Calculated properties

r²SCAN predicts that a neutral Fe_Bi center in Bi2FeAlO6 (R-3, no. 148) (supercell size: 40 atoms, reference: pure elements) (remark: not the ground state) has a defect formation enthalpy ΔHf of 0.4 eV.
DFT-LDA gives a neutral H_i center in Mn2Zn5Ga (Pbam, no. 55) (supercell size: 32 atoms, reference: pure elements) (remark: doubtful: it includes the strain energy of another functional's geometry) a defect formation enthalpy ΔHf of 0.1 eV.
GGA-PBEsol gives a neutral V_Ni center in Ni4CuIn (F-43m, no. 216) (supercell size: 24 atoms, reference: pure elements) (remark: doubtful) a defect formation enthalpy ΔHf of 1.0 eV.
GGA-PBEsol gives a neutral Ti vacancy in Ti2Rh9Zn (P4/mmm) (48-atom cell, from the pure elements) a defect formation enthalpy ΔHf of 5.0 eV.
PET-MAD-S 1.6 (machine-learned potential) predicts that a neutral V_Zn center (site 2 of 3) in SrMg2Zn9 (C2/m, no. 12) (supercell size: 36 atoms, reference: pure elements) has a defect formation enthalpy ΔHf of 0.5 eV.
rVV10 gives a neutral V_Se center (site 2 of 8) in ordered In0.75Ga0.25Se (P1, no. 1) (supercell size: 32 atoms, reference: pure elements) a defect formation enthalpy ΔHf of 2.0 eV.
r²SCAN predicts that a neutral V_Ca center in Ca2Y2Au3 (R-3m, no. 166) (supercell size: 28 atoms, reference: pure elements) has a defect formation enthalpy ΔHf of 1.9 eV.
r²SCAN predicts that a neutral Sb_As center (site 2 of 3) in In5AlAs3Sb3 (P3m1, no. 156) (supercell size: 36 atoms, reference: pure elements) has a defect formation enthalpy ΔHf of 0.3 eV.
DFT-LDA predicts that a neutral Ti vacancy (site 1 of 3) in Ti3Ta2NbRu6 (P4mm) (24-atom cell, from the pure elements) (remark: doubtful: it includes the strain energy of another functional's geometry) has a defect formation enthalpy ΔHf of 2.6 eV.
MACE-MPA-0 (machine-learned potential) gives a neutral V_Zn center (next to 1 Ti and 10 Zn) in TiZn6 (R-3m, no. 166) (Zn-rich environment, 28 atoms per supercell) a defect formation enthalpy ΔHf of 0.9 eV.
vdW-DF2 gives a neutral In_Ga center (site 1 of 3) in In4Ga3N7 (R3m, no. 160) (supercell size: 42 atoms, reference: pure elements) (remark: doubtful: it includes the strain energy of another functional's geometry) a defect formation enthalpy ΔHf of 1.4 eV.
TM predicts that a neutral As vacancy (site 5 of 8) in In5Ga3As8 (Pm) (32-atom cell, from the pure elements) (remark: doubtful: it includes the strain energy of another functional's geometry) has a defect formation enthalpy ΔHf of 2.5 eV.
GGA-PBEsol gives a neutral V_As center (4-fold site) in La2Rh4AuAs3 (P-4m2, no. 115) (supercell size: 30 atoms, reference: pure elements) a defect formation enthalpy ΔHf of 2.1 eV.
GGA-PBEsol predicts that a neutral Mn vacancy in Sr2MnSi2O7 (P-421m) (48-atom cell, from the pure elements) has a defect formation enthalpy ΔHf of 2.6 eV.
HSE predicts that a neutral Sn_Te center (next to 2 Re and 1 Sn) in Re3SnS4Te4 (R3m, no. 160) (supercell size: 24 atoms, reference: pure elements) (remark: doubtful: it includes the strain energy of another functional's geometry) has a defect formation enthalpy ΔHf of 0.9 eV.
r²SCAN gives a neutral Co-on-Sr antisite in Sr2CoReO6 (P21/c) (40-atom cell, from the pure elements) (remark: not the ground state; doubtful) a defect formation enthalpy ΔHf of 5.9 eV.